parallel bilayer of MoSi2N4 in AbBcBbA AbBcBbA stacking, P$_⊥$ = 2 GPa, sites bottom → top, anions uppercase by optB86b-vdW (remark: not checked against measurements) → energy (enthalpy) relative to AbBcBbA BcCaCcB stacking 98.82 meV per unit cell, interlayer separation measured between the facing planes of atoms 3.251 Å